Simulation summary

[r²SCAN+rVV10] Pca2₁ ZrO2 with an uncompensated oxygen-vacancy concentration of 3.12% of the O sublattice, σ = 0, Zr32O62 cell, lowest unconstrained +P → −P path found for 32 f.u.: V/N_cation at the transition state = 33.88 Å3, calculated band gap (at the transition state) = 1.4 eV